DFT results

Ag3Bi2SbS6 (space group P-3m1, trigonal) was studied in SevenNet-0 (machine-learned potential) (remark: without LO-TO splitting), where its highest-frequency Γ mode without LO–TO splitting equals 251 cm-1.